Simulation summary

r2SCAN predicts that a V(Te)-Ag(Cd) pair in CdTe (charge +1) has a mean QTAIM charge q(Te) of 3 atoms 3.4 Å from the centre of the defect of -0.53 e, a mean QTAIM charge q(Cd) of 3 atoms 4.4 Å from the centre of the defect of 0.57 e, a mean QTAIM charge q(Cd) of 3 atoms 4.8 Å from the centre of the defect of 0.60 e, a mean QTAIM charge q(Te) of 2 atoms 5.0 Å from the centre of the defect of -0.58 e, a mean QTAIM charge q(Cd) of 3 atoms 5.5 Å from the centre of the defect of 0.60 e and a mean QTAIM charge q(Te) of 3 atoms 6.2 Å from the centre of the defect of -0.59 e.